formula & space group & theory & result \\
\hline
MgPtSn2 & Cmcm & DFT (r2SCAN) & interband ε2 at 3 eV 15; interband ε2 at 5 eV 7.3 \\
monoclinic AlZn₃Mg & P2₁/m & DFT (r2SCAN) & interband ε2 at 3 eV 11; interband ε2 at 5 eV 1.9 \\
triclinic Sn₃Ga₂Mg₄ & P1̄ & DFT (r2SCAN) & interband ε2 at 3 eV 11; interband ε2 at 5 eV 3.2 \\
Rh2InGa & P4/mmm & DFT (r2SCAN) & interband ε2 at 3 eV 12; interband ε2 at 5 eV 5.8 \\
monoclinic NbHf₂C₂ & C2/c & DFT (r2SCAN) & interband ε2 at 0.5 eV 47; interband ε2 at 0.75 eV 29; interband ε2 at 1 eV 22; interband ε2 at 1.25 eV 18; interband ε2 at 1.5 eV 17; interband ε2 at 2 eV 14 \\
cubic TiAl₃N₄ & Pm3̄m & DFT (r2SCAN) & interband ε2 at 0.5 eV 0.43; interband ε2 at 0.75 eV 0.12; interband ε2 at 1 eV 0.05; interband ε2 at 1.25 eV 0.03; interband ε2 at 1.5 eV 0.01; interband ε2 at 2 eV 0.00 \\
orthorhombic Zr₄PN₂ & Cmcm & DFT (r2SCAN) & interband ε2 at 3 eV 11; interband ε2 at 5 eV 8.6 \\
hexagonal Fe₃Ta₂Si & P6₃/mmc & DFT (r2SCAN) & interband ε2 at 0.5 eV 76; interband ε2 at 0.75 eV 64; interband ε2 at 1 eV 58; interband ε2 at 1.25 eV 44; interband ε2 at 1.5 eV 31; interband ε2 at 2 eV 24 \\
hexagonal Sn₃In₂Rh₆B₂ & P6̄2m & DFT (r2SCAN) & interband ε2 at 3 eV 13; interband ε2 at 5 eV 9.9 \\
B2 erbium monoantimonide & - & r2SCAN+rVV10 & interband ε2 at 3 eV 14; interband ε2 at 5 eV 7.6 \\
CoNiPdPt & I-4m2 & DFT (r2SCAN) & interband ε2 at 0.5 eV 80; interband ε2 at 0.75 eV 37; interband ε2 at 1 eV 37; interband ε2 at 1.25 eV 37; interband ε2 at 1.5 eV 33; interband ε2 at 2 eV 30 \\
tetragonal In₂Pd₂Ba & P4/nmm & DFT (r2SCAN) & interband ε2 at 3 eV 6.4; interband ε2 at 5 eV 4.1 \\
monoclinic Ba₂C₂At & C2/c & r2SCAN+rVV10 & interband ε2 at 3 eV 1.0; interband ε2 at 5 eV 3.5 \\
tetragonal Ga₅IrY & P4/mmm & DFT (r2SCAN) & interband ε2 at 3 eV 16; interband ε2 at 5 eV 10 \\
monoclinic Sn₃In₇ & C2/m & DFT (r2SCAN) & interband ε2 at 3 eV 9.3; interband ε2 at 5 eV 1.8 \\
tetragonal IrNi₃La₂Ge₄ & P4mm & DFT (r2SCAN) & interband ε2 at 3 eV 9.9; interband ε2 at 5 eV 9.1 \\